| formula | space group | system | functional | remark | result |
|---|---|---|---|---|---|
| Ta24Os5Ir3(100) surface | Im-3 | - | r2SCAN | - | surface energy γ 3.1 J/m^2 |
| Na2ZrSnS4 | P2/c | - | r2SCAN+rVV10 | - | modulus of rigidity 30 GPa; elastic modulus 75 GPa |
| NiAl2O | P-4m2 | - | r2SCAN | - | ρ 4.36 g/cm^3; cohesive energy per atom 5.13 eV atom⁻¹; DOS(EF) 0.341 per eV per atom |
| Ba4Mn4MoO3(PO4)(P2O7)3 | P1 | - | r2SCAN+U | - | ρ 4.28 g/cm^3 |
| YScO3 | R-3 | - | r2SCAN | - | V/N 13 Å^3/atom |
| TaWFeCoGeSi(-112) surface | P1 | spin-paired calculation | r2SCAN | may be polar | surface energy γ 2.7 J/m^2 |
| Y2MgCo2 | Immm | - | r2SCAN | - | bulk modulus B 64 GPa |
| CsSc3O5 | Pmmm | - | r2SCAN | - | mean specific surface energy of the Wulff polyhedron 0.41 J/m^2; relative area of the most exposed facet family in the Wulff construction 68 %; Wulff shape flatness 4.13; elongation of the Wulff shape 1.55; Wadell sphericity of the Wulff polyhedron 0.61; formation energy E_f of 5 nm NPs -3.327 eV atom⁻¹ |
| Sc2Ni6B | Fm-3m | - | r2SCAN | the magnetic order is undecided | net magnetic moment μ 0.1 μB/atom |
| Ba2TiO4 | P21/c | - | r2SCAN+rVV10 | - | modulus of rigidity 33 GPa; elastic modulus 86 GPa |
| Fe4SiSb | P4/mmm | - | r2SCAN | - | E_f 0.4 eV atom⁻¹ |
| InNb3O6 | P-62m | - | r2SCAN | - | net magnetic moment μ 0.0 μB/atom |